Computed values

Task: estimate the RPBE result for a Si dangling bond (two O neighbors and one Si neighbor) near the interface between SiO2 and Si0.75Ge0.25(110) pseudomorphically strained to Si (1.4 Å into the amorphous SiO2 from interface 1, total charge 0, reaction: Si• + HCl → Si-Cl + H) (remark: one path at one site in one model; not checked against measurements).
Answer: EIS relative to neutral DB + HCl(g) 1.29 eV, ΔETS vs. DB⁰ + HCl(g) 1.78 eV, EFS relative to neutral DB + HCl(g) 1.43 eV and reaction energy referenced to isolated reactants, with the products fully separated 1.11 eV